Q: What does a collision-limit estimate on CCSD(T)//PBE0-D3(BJ) give for the gas-phase reaction NbF5(PH3) → NbF5 + PH3 (remark: not checked against measurements)?
A: The log10 of the upper limit to the high-pressure-limit rate constant (s⁻¹) at 200 °C is 11.2, the log10 of the upper limit to the high-pressure-limit rate constant (s⁻¹) at 300 °C is 12.2 and the log10 of the upper limit to the high-pressure-limit rate constant (s⁻¹) at 400 °C is 12.8.

Q: What does a collision-limit estimate on ωB97M-V//PBE0-D3(BJ) give for the gas-phase reaction TiCp(OMe)3 → Ti(OMe)3 + Cp (remark: not checked against measurements; unsure, as CCSD(T) disagrees)?
A: The log10 of the upper limit to the high-pressure-limit rate constant (s⁻¹) at 200 °C is -9.6, the log10 of the upper limit to the high-pressure-limit rate constant (s⁻¹) at 300 °C is -4.3 and the log10 of the upper limit to the high-pressure-limit rate constant (s⁻¹) at 400 °C is -0.6.